Crystal, Case, Theory, Remark, "Estimated residual outward kinetic energy of HfCl(OH)3 after escape, for a recoil energy of 21.13 eV [eV]", "Estimated residual outward kinetic energy of HfCl(OH)3 after escape, for a recoil energy of 35.14 eV [eV]"
"amorphous HfO2 initially with 6.7 OH per nm², after 1.7 per nm² of the OH were replaced with Cl", "recoil ejection of Hf from the surface, surface-normal outward recoil, Hf with 6 Hf-O / 1 Hf-Cl bonds to the surface, 3.57 Å below the topmost atom, lateral cell 1.19 nm², 0 K", r2SCAN molecular dynamics, not checked against measurements; a learned potential made the glass, 6.44, 14.72